DFT results

crystal, symmetry, system, theory, E(ε) − E(0) [meV/atom], mean biaxial stress (tension positive) [GPa]
ordered Sn₀.₆₂₅Ge₀.₃₇₅O, P4mm, +1.5% (001) biaxial strain, rev-vdW-DF2, 3.645, 2.472